Cs2SnGeCl6 [Fm-3m, no. 225] | HSEsol | ΔE_f -1.47 eV per atom
ZrSi6 [Cmcm, no. 63] | r2SCAN | ΔE_f -0.25 eV per atom
Pa2ZnC2 [I4/mmm] | r2SCAN | ΔE_f -0.39 eV per atom
NbMoO2 [Pm, no. 6] | r2SCAN | ΔE_f -1.95 eV per atom
scandium(III) telluride [P-31m, no. 162] | r2SCAN+rVV10 | ΔE_f -1.41 eV per atom
ScVAsSe2 [P2/m, no. 10] | r2SCAN+rVV10 | ΔE_f -1.28 eV per atom
LaMoGa [Imma, no. 74] | r2SCAN | ΔE_f -0.22 eV per atom
bismuth arsenide [Fm-3m, no. 225] | r2SCAN+rVV10 | ΔE_f 0.01 eV per atom
FeSiAsTe [P1, no. 1] | r2SCAN | ΔE_f 0.09 eV per atom
ThFe2As2 [I4/mmm, no. 139], NSP calculation | r2SCAN | ΔE_f -0.47 eV per atom
Ba3Ni3As4 [C2/m, no. 12] | r2SCAN | ΔE_f -0.87 eV per atom
BiTa2S7 [P21/m, no. 11] | r2SCAN+rVV10 | ΔE_f -0.81 eV per atom
CaAl2TaS6 [P2/m, no. 10] | r2SCAN | ΔE_f -1.42 eV per atom
Ta2MoO7 [P21/c, no. 14] | r2SCAN | ΔE_f -2.79 eV per atom
CaZrO [R3m] | r2SCAN | ΔE_f -2.09 eV per atom
MgAl2(CN2)4 [R-3m, no. 166] | r2SCAN+rVV10 | ΔE_f -0.52 eV per atom
FeCoB [P4/mbm, no. 127] | revTPSS | ΔE_f -0.32 eV per atom
Ti4C3N [R-3m] | r2SCAN | ΔE_f -1.25 eV per atom
NaOsSiO5 [C2/c, no. 15] | r2SCAN | ΔE_f -2.04 eV per atom
Cr2(OH)3Cl3 [Cm] | r2SCAN+U | ΔE_f -1.49 eV per atom
tetrafluoromethane [C2/c, no. 15] | r2SCAN+rVV10 | ΔE_f -2.03 eV per atom
InTa2N2 [P21/c, no. 14] | r2SCAN | ΔE_f -1.02 eV per atom
CuCo3O4 [I-42m] | r2SCAN+U | ΔE_f -1.05 eV per atom
Ru3As2 [P21/c] | r2SCAN+rVV10 | ΔE_f -0.21 eV per atom
Ni2InGaO5 [P21/c, no. 14] | r2SCAN+U | ΔE_f -1.63 eV per atom
CoAg6Sn [Pmmm, no. 47] | r2SCAN | ΔE_f 0.04 eV per atom
La2Co2In [Cmmm, no. 65] | r2SCAN | ΔE_f -0.24 eV per atom
NbCrGe [P-62m, no. 189] | r2SCAN | ΔE_f -0.30 eV per atom
PaUOs4 [F-43m, no. 216] | r2SCAN | ΔE_f -0.21 eV per atom
W3Sn2 [P-3m1, no. 164] | r2SCAN | ΔE_f 0.06 eV per atom
CaSn2 [Cmcm, no. 63] | r2SCAN+rVV10 | ΔE_f -0.47 eV per atom
CaCuSnS2 [P21/m] | r2SCAN | ΔE_f -1.13 eV per atom